DFT results

Formula  Space group  Method  Result
NaMoO2(IO4)  P21212  HSE  theoretical bandgap 4.49 eV
Cr₂CuH₂  I4/mmm  GGA-PBEsol  net spin moment 0.00 μB/atom
Al₂Ni₂O₅  Pmma  r²SCAN+U  theoretical bandgap 3.34 eV
GaNiO₅V  C2/c  r²SCAN+U  net spin moment 0.00 μB/atom